Computed values

In5N2PSbAs (Cm) by r2SCAN (remark: without LO-TO splitting) -> highest-frequency Γ mode without LO–TO splitting 488 cm-1
Y2Cu2Te (P-6m2) by r2SCAN (remark: without LO-TO splitting) -> highest-frequency Γ mode without LO–TO splitting 231 cm-1
Zn2GaPN4 (I-4), +3% biaxial strain in the (001) plane by PBEsol (remark: without LO-TO splitting) -> highest-frequency Γ mode without LO–TO splitting 844 cm-1
Al4NAs3 (Pmm2), on the lattice of Ga4NAs3 by GFN1-xTB (tight binding) (remark: without LO-TO splitting) -> highest-frequency Γ mode without LO–TO splitting 429 cm-1
MgZrRh (P4/nmm) by PBEsol (remark: without LO-TO splitting) -> highest-frequency Γ mode without LO–TO splitting 301 cm-1
Pb5S4Se (R3m) by r2SCAN (remark: without LO-TO splitting) -> highest-frequency Γ mode without LO–TO splitting 256 cm-1
MgAs2O6 (C2/m) by MACE-MPA-0 (machine-learned potential) (remark: without LO-TO splitting) -> highest-frequency Γ mode without LO–TO splitting 913 cm-1
BaCo2SbAs (I4mm) by r2SCAN (remark: doubtful: the cells may be in different spin or electronic states, so their differences needn't come from the stated change; without LO-TO splitting) -> highest-frequency Γ mode without LO–TO splitting 285 cm-1
Ti (titanium) (P6/mmm) by r2SCAN (remark: without LO-TO splitting) -> highest-frequency Γ mode without LO–TO splitting 235 cm-1
YRuAl2 (Cmcm), on the lattice of YCoAl2 by r2SCAN (remark: without LO-TO splitting) -> highest-frequency Γ mode without LO–TO splitting 371 cm-1
GaAl2N2Sb (I-4m2) by PET-OMat-S (machine-learned potential) (remark: without LO-TO splitting) -> highest-frequency Γ mode without LO–TO splitting 649 cm-1
NaCl-type hafnium carbide by SG4 (remark: without LO-TO splitting) -> highest-frequency Γ mode without LO–TO splitting 458 cm-1
Li2Be2PBi (P4mm) by PET-OMAD-S (machine-learned potential) (remark: without LO-TO splitting) -> highest-frequency Γ mode without LO–TO splitting 498 cm-1
YAlCO (R-3m) by PBEsol (remark: without LO-TO splitting) -> highest-frequency Γ mode without LO–TO splitting 749 cm-1
ZrAgGa (I4mm) by PBEsol (remark: without LO-TO splitting) -> highest-frequency Γ mode without LO–TO splitting 200 cm-1
Mg3STe2 (P-3m1), -1% biaxial strain in the (10-10) plane by r2SCAN (remark: without LO-TO splitting) -> highest-frequency Γ mode without LO–TO splitting 311 cm-1